Calculated properties

Sr4ScO5 (space group R-3m); r2SCAN meta-GGA; largest atomic magnetic moment 0.39 Bohr magnetons; spontaneous magnetization 0.03 T; magnitude of the spin polarization at the Fermi level 40 %; energy of the lowest non-ferromagnetic order relative to the ferromagnetic state 22 meV per magnetic atom
Ba3Cu2O5 (space group P4/mmm); r2SCAN meta-GGA; largest atomic magnetic moment 0.46 Bohr magnetons; spontaneous magnetization 0.00 T; energy of the lowest non-ferromagnetic order relative to the ferromagnetic state -33 meV per magnetic atom